{"compound": "CaCN₂(01-12) surface", "space_group": "#166", "method": "r2SCAN+rVV10", "ionization energy [eV]": 4.86}
{"compound": "RuSn", "space_group": "#191", "method": "r2SCAN meta-GGA", "calculated VBM–CBM gap [eV]": 0.00}
{"compound": "ordered Hf₀.₅Zr₀.₅O₂", "space_group": "#4", "method": "r2SCAN meta-GGA", "net magnetic moment μ [Bohr magnetons per atom]": 0.00}
{"compound": "NaLa₈H₈S₆", "space_group": "#160", "method": "r2SCAN meta-GGA", "decomposition energy ΔEd (compound minus competing phases) [meV atom⁻¹]": 19, "DOS at EF [per eV per atom]": 0.11}